tetragonal Cr3MnAl2 (P4mm) | r2SCAN | magnetization M: 0.11 μ_B/atom
tetragonal TiNi4P2 (P42/mnm) | r2SCAN (remark: the magnetic order is undecided) | magnetization M: 0.10 μ_B/atom
orthorhombic BaDy2MnO5 (Pnma) | r²SCAN+U (remark: 4f moments left out) | magnetization M: 0.00 μ_B/atom
Na6Sr18MgRu5O36 (P-3) | r2SCAN (remark: the magnetic order is undecided) | magnetization M: 0.18 μ_B/atom
triclinic Bi7Ta3O18 (P1) | r2SCAN | magnetization M: 0.00 μ_B/atom
rhombohedral Ba7Sr8VO16 (R-3m) | r²SCAN0 (remark: the magnetic order is undecided) | magnetization M: 0.00 μ_B/atom
hexagonal Gd2Re3Os (P63/mmc) | r2SCAN | magnetization M: 2.26 μ_B/atom
tetragonal RbGaSn3 (I4mm) | r²SCAN+rVV10 | magnetization M: 0.00 μ_B/atom
rhombohedral Ti2AsTe2 (R-3m) | optB86b-vdW | magnetization M: 0.00 μ_B/atom
orthorhombic Ba8Sr8ZrTi15O48 (Imm2) | r²SCANh | magnetization M: 0.00 μ_B/atom
triclinic Cu4O(PO4)2 (P-1) | r2SCAN | magnetization M: 0.00 μ_B/atom
triclinic CaZn15Si8O40 (P1) | r2SCAN | magnetization M: 0.00 μ_B/atom